Computed values

1. Li2MgZnF6 [R3, #146]: r²SCAN nearest-neighbour Li–F distance 1.92 Å, nearest-neighbour Mg–F distance 1.96 Å, nearest-neighbour Zn–F distance 1.99 Å